DFT results

With r2SCAN-L, we obtain for Cd₃S₂Te in Immm, No. 71 an electronic DOS in a window of about ±0.2 eV centered on the Fermi energy of 0.107 states/eV per atom.
Calculations on Ti₆CoCu in I4/mmm, No. 139 with EAM (force field) (remark: without LO-TO splitting) yield a highest Γ-point phonon frequency of 280 1/cm.
With AM05, we obtain for Ti₃NiS₆ in R3̄, No. 148 (under uniaxial strain of +3% in the [11̄00] direction, other dimensions fixed) an electronic DOS in a window of about ±0.2 eV centered on the Fermi energy of 0.371 states/eV per atom.
With r²SCAN, we obtain for Cd3HgS4 in Amm2 (-1.5% biaxial strain in the (010) plane) a V/N of 26.6 Å3/atom.
Calculations on SbS in C2/c, No. 15 (under 3 GPa pressure) with r2SCAN+D3(BJ) yield a theoretical density of 5.200 g/cc, an average nearest-neighbour interatomic distance of 2.466 Å and a mean Sb-site bond distance (CN = 2) of 2.479 Å.
Calculations on TaRh in P4/nmm, No. 129 with BLYP yield a V/N of 17.1 Å3/atom.
Calculations on SnPd2Cu in P4/mmm with MVS yield an electronic DOS in a window of about ±0.2 eV centered on the Fermi energy of 0.404 states/eV per atom and a ⟨vF⟩ of 6.889 10⁵ m/s.
With rev-vdW-DF2, we obtain for SbSe₂ in C2/m, No. 12 (+1% isotropic strain within the (001) plane) a V/N of 28.9 Å3/atom.
Calculations on V₅RuGe₂ in P4̄m2, No. 115 with GGA-PBEsol yield a lowest zone-center optical phonon frequency (negative if imaginary) of 149.4 1/cm.
Calculations on Sr3Ta2O8 in R-3m (+2% uniaxial strain along [1-100]) with r²SCAN yield a V/N of 16.0 Å3/atom.
Calculations on CrPd₉Ag₂ in P4/mmm, No. 123 (NSP calculation) with vdW-DF-cx (remark: doubtful: it includes the strain energy of another functional's geometry) yield an energy difference ΔE relative to the ferromagnetically initialised solution of 524.2 meV per Cr atom.
With GGA-PBEsol, we obtain for PuSi₃ in P4/mmm, No. 123 a theoretical density of 8.660 g/cc, an average nearest-neighbour interatomic distance of 2.802 Å, a length of lattice vector a of 4.009 Å, a c lattice constant of 3.916 Å and a mean Si-site bond distance (CN = 12) of 2.813 Å.
With PET-OMat-S (machine-learned potential), we obtain for Hf3RhCo4Ir4 in P2/m a VRH shear modulus G of 113.6 GPa, an E_Hill of 289.2 GPa, a Poisson's ratio νH in the Hill approximation of 0.273, a vL (polycrystal) of 4.794 km/s, a transverse wave speed cT in a polycrystalline solid of 2.680 km/s and a Debye temperature ΘD from the average sound velocity of 365.4 K.
With GGA-PBEsol, we obtain for NiAl₃ in Pmmm, No. 47 (-0.8% isotropic strain within the (001) plane) a lowest zone-center optical phonon frequency (negative if imaginary) of 133.8 1/cm.
With MS0, we obtain for TiVO₄ in Pmmm, No. 47 a calculated E_gap of 0.00 eV.
With HSE, we obtain for Zr₂InN in P6₃/mmc, No. 194 (-0.8% isotropic strain within the (0001) plane) an electronic DOS in a window of about ±0.2 eV centered on the Fermi energy of 0.334 states/eV per atom, a strain energy of 1.778 meV/atom and an avg. in-plane stress (+ = tension) of -2.049 GPa.
Calculations on CsZnBi in P4/nmm, No. 129 with HSE yield a calculated E_gap of 0.00 eV.
With MS1, we obtain for tetragonal SiS₂ in I4̄2d, No. 122 (under 3 GPa pressure) a calculated minimum direct band gap of 3.610 eV.
Calculations on Mn5PtCo6 in Cmmm with GGA-PBEsol yield a ΔEf of 0.03 eV atom⁻¹.
With TM, we obtain for V₇Cu in I4/mmm, No. 139 an electronic DOS in a window of about ±0.2 eV centered on the Fermi energy of 1.204 states/eV per atom.
Calculations on MgZn₅S₃Te₃ in P3m1, No. 156 with PET-OMAD-S+D3(BJ) (machine-learned potential) yield a bulk modulus B of 62 GPa.
With GGA-PBEsol, we obtain for RbAgSiCl₆ in P312, No. 149 (remark: doubtful) a direction-averaged hole mass mh (harmonic mean) of 4.219 m₀, a Poisson's ratio νH in the Hill approximation of 0.366, a vL (polycrystal) of 2.856 km/s, a transverse wave speed cT in a polycrystalline solid of 1.313 km/s and a Debye temperature ΘD from the average sound velocity of 143.8 K.
Calculations on Ti₃Pt₃Ge₂Si in Imm2, No. 44 (+0.8% isotropic strain within the (001) plane) with MACE-MPA-0 (machine-learned potential) yield a strain energy of 1.378 meV/atom and an avg. in-plane stress (+ = tension) of 1.553 GPa.
Calculations on Sc₂TiO in P6₃/mmc, No. 194 with OFR2 yield a ΔEf of -1.49 eV atom⁻¹.
With PBEsol+DMFT, we obtain for MoOBr₂ in C2/m, No. 12 (under 4 GPa pressure) a largest long-lived d-shell local moment in the paramagnetic state of 0.222 μB, a largest equal-time local magnetic moment of any d shell of 1.715 μB and a quasiparticle mass enhancement of 1.249.
With GGA-PBEsol, we obtain for SnGeSSe in Pmmn (remark: without LO-TO splitting) a highest Γ-point phonon frequency of 181 1/cm.
With GGA-PBEsol, we obtain for Ga₂SnTe in I4̄2d, No. 122 a ΔEf of -0.11 eV atom⁻¹.
Calculations on K2PbCl4 in C2/m with r²SCAN yield a direction-averaged hole mass mh (harmonic mean) of 1.275 m₀, a VRH shear modulus G of 8.64 GPa, an E_Hill of 22.17 GPa, a Poisson's ratio νH in the Hill approximation of 0.283 and a vL (polycrystal) of 2.970 km/s.
Calculations on MnCu₅P in P4/mmm, No. 123 with MACE-MPA-0 (machine-learned potential) yield a bulk modulus B of 124 GPa.
Calculations on La₂Ni₄CuSi₃ in P4̄m2, No. 115 (-1.5% isotropic strain within the (110) plane) with GGA-PBEsol yield a V/N of 15.6 Å3/atom.
With PBEsol+SOC, we obtain for LaCuGe in P-6m2 an electronic DOS in a window of about ±0.2 eV centered on the Fermi energy of 0.644 states/eV per atom and a ⟨vF⟩ of 2.721 10⁵ m/s.
Calculations on PtPdGe₂ in Pmn2₁, No. 31 with GGA-PBEsol yield an electronic DOS in a window of about ±0.2 eV centered on the Fermi energy of 0.257 states/eV per atom.